compound  symmetry  theory  remark  mean electron effective mass [m_e]
In5Cl9  R-3c  DFT-PBEsol  -  0.54
HfSiC2  R3m, no. 160  DFT-PBEsol  doubtful  0.47